Computed values

AM05 predicts that ordered MgI0.25Br1.75 [Cm, no. 8] has an electron effective mass of 0.28 mₑ.
MACE-MPA-0 (machine-learned potential) predicts that Ga2Al3P4As [R3m] has a second-order elastic constant C44 of 36.73 GPa, an isotropic Poisson ratio (VRH) of 0.295, an estimated Vickers hardness (empirical correlation) of 6.287 GPa, a v_L (polycrystal) of 6.626 km s⁻¹, a transverse wave speed c_T in a polycrystalline solid of 3.570 km s⁻¹ and a Θ_D (elastic) of 428.0 K.